{"formula": "rhombohedral Mg₂Sc₃AlO₈", "sg": "R3̄m", "xc": "SevenNet-l3i5 (machine-learned potential)", "GH [GPa]": 72.10, "isotropic Young's modulus in the Voigt–Reuss–Hill (VRH) scheme [GPa]": 185.4, "elastic modulus C11 [GPa]": 251.9, "elastic modulus C12 [GPa]": 99.17, "elastic modulus C13 [GPa]": 83.34, "elastic modulus C33 [GPa]": 264.1}
{"formula": "KGdSSe", "sg": "R3m", "xc": "r2SCAN meta-GGA", "average volume per atom [Å³ per atom]": 28.0}